Calculated properties

r²SCAN+rVV10 gives the reaction [C4H7O2]* + Ru(tmm)(CO)3 → [C4H7O2]Ru(tmm)(CO)2* + CO (Ru(tmm)(CO)3 = tricarbonyl(trimethylenemethane)ruthenium) at a full inhibitor layer of butanoic acid (bound by nPrCOOH + OH* → C4H7O2* + H2O; 0.7 per nm²) on methyl-terminated amorphous SiO₂ with residual OH (2.8 Si-CH₃ and 1.4 OH per nm²), a model of SiOCH (1.45 nm² cell) (remark: an unconfirmed saddle; one patch of a glass that a learned potential made; the slab may have a lower form) a Bader charge of the reacting O atom at the transition state of -1.22 e, a Bader charge of the reacting Ru atom at the transition state of 0.89 e and a Bader charge of the reacting C atom at the transition state of 1.12 e.

r²SCAN+rVV10 gives the reaction Mo(C6H6)* + H2 → MoH(C6H6)* + H* (with that H on an atom that held the fragment) on amorphous Al₂O₃ (7.2 OH/nm²) after the reaction Mo(C₆H₆)₂ → Mo(C₆H₆)* + C₆H₆ (1.11 nm² cell) (remark: one patch of a glass that a learned potential made; the precursor's own reaction is doubtful; the saddle may be that of another motion; the slab has a lower form) a Bader charge of the reacting O atom at the transition state of -1.53 e and a Bader charge of the reacting Mo atom at the transition state of 0.73 e.

r²SCAN+rVV10 gives the reaction O-[C4H12NSi]* + Hf(NMe2)4 → O-Hf(NMe2)3* + [C4H12NSi]NMe2 (Hf(NMe2)4 = tetrakis(dimethylamido)hafnium) at a full inhibitor layer of bis(dimethylamino)dimethylsilane (bound by SiMe2(NMe2)2 + H* → SiC4H12N* + C2H7N; 1.7 per nm²) on amorphous HfO₂ with 6.7 OH/nm² (1.19 nm² cell) (remark: an unconfirmed saddle; one patch of a glass that a learned potential made; other bonds change too) a Bader charge of the reacting O atom at the transition state of -1.59 e, a Bader charge of the reacting Si atom at the transition state of 3.03 e, a Bader charge of the reacting Hf atom at the transition state of 2.48 e and a Bader charge of the reacting N atom at the transition state of -1.24 e.

r²SCAN+rVV10 predicts that the reaction O-[C3H9Si]* + HfCl4 → O-HfCl3* + [C3H9Si]Cl at a full inhibitor layer of (dimethylamino)trimethylsilane (bound by SiMe3(NMe2) + H* → SiC3H9* + C2H7N; 3.4 per nm²), less one molecule per cell, on amorphous InGaZnO4 with 6.9 OH per nm² (1.16 nm² cell) (remark: one patch of a glass that a learned potential made; the slab has a lower form) has a Bader charge of the reacting O atom at the transition state of -1.31 e, a Bader charge of the reacting Si atom at the transition state of 2.82 e, a Bader charge of the reacting Hf atom at the transition state of 2.54 e and a Bader charge of the reacting Cl atom at the transition state of -0.69 e.